Simulation summary

Hf2As in P-62m by PET-OMAD-S (machine-learned potential) (remark: without LO-TO splitting) => highest-frequency Γ mode without LO–TO splitting 277 cm⁻¹
InSn in P-6m2, Ga substituting for In, 1 in 18 by DFT (PBEsol) (remark: doubtful) => density of states within about 0.4 eV of the Fermi energy 0.489 states/eV per atom
RbK3In4Sb4H4 in R3m by PET-OMat-S (machine-learned potential) => elastic stiffness coefficient c44 5.52 GPa, highest zone-center phonon frequency of the computed cell 1355 cm⁻¹, KInSbH–RbInSbH mixing energy (R3m endmembers as reference) 0.259 meV/atom, Poisson's ratio (Voigt–Reuss–Hill average) 0.287, polycrystalline longitudinal elastic wave velocity vl 2.928 km s⁻¹, aggregate shear-wave velocity VS 1.600 km s⁻¹
CsV2S2O in P4/mmm, Mn_V, substitution level 1/8 by DFT (PBEsol) => density of states within about 0.4 eV of the Fermi energy 0.390 states/eV per atom, spin polarisation in the vicinity of the Fermi level 7.29 %, net spin magnetization integrated over the cell 1.992 μ_B, highest spin moment of any atom 3.356 μ_B
BaAu3Ge, slab cut parallel to the (100) plane, ca. 12 Å thick, in the ordered crystal's own setting, outermost Au sites occupied by Zn by DFT (PBEsol) => density of states within about 0.2 eV of the Fermi energy 0.449 states/eV per atom
Cs3IrH6 in Fm-3m by DFT-LDA (remark: doubtful: it includes the strain energy of another functional's geometry) => enthalpy of formation -0.49 eV atom⁻¹
TaNbWMo3(001) slab in P21/m, 8.5 Å thick layer by HSEsol => calculated Eg 0.00 eV
VIr8 in I4/mmm by HSEsol => calculated Eg 0.00 eV